DFT results

K3AgO2 (Ibam) / r2SCAN+D3(BJ) (remark: doubtful: it includes the strain energy of another functional's geometry) / E_f: -1.1 eV atom⁻¹